Calculated properties

In₂AlP₃ in Pm, No. 6, neutral interstitial P (Pᵢ), 24-atom cell by HSE06 → computed HOMO-LUMO gap 0.000 eV
MgAl2O4 in Cmcm, Fe substituting for Mg, 1 in 6 by RS-DDH → computed HOMO-LUMO gap 5.712 eV, net magnetic moment of the simulation cell (spin only) 4 μ_B, maximum atom-resolved spin moment 3.682 μ_B
MgBi2O6 in P42/mnm, Co substituting for Mg, 1 in 4 by WC (remark: doubtful: the moment doesn't fit the electron count, so bands are partly filled on this k-mesh) → computed HOMO-LUMO gap 0.000 eV
CrGa₃ in P4₂/mnm, No. 136, neutral antisite Ga on the Cr sublattice (Ga(Cr)), 32-atom cell by SCAN+rVV10 → computed HOMO-LUMO gap 0.000 eV